r2SCAN meta-GGA run on Ca3Pd4 (No. 148) finished: bare plasma frequency ωpl = 3.65 eV, root mean square (RMS) electron velocity on the Fermi surface = 5.08 ×10⁵ m/s, interconnect figure of merit ρλ = 19.8 ×10⁻¹⁶ Ω m², minimum unscreened plasma frequency = 3.54 eV, max. plasma freq. = 3.70 eV, ρ0λ along the best axis = 19.3 ×10⁻¹⁶ Ω m²